First-principles data

monoclinic Ni3 Pt4 V2 (space group C2/m, no. 12)
functional: r²SCAN
electrons per atom (filled shells, V 3d): 3.8
band centre from the Fermi level (filled shells, V 3d): -2.38 eV
electrons per atom (filled shells, Ni 3d): 8.8
band centre from the Fermi level (filled shells, Ni 3d): -1.66 eV
electrons per atom (filled shells, Pt 5d): 8.9
band centre from the Fermi level (filled shells, Pt 5d): -4.14 eV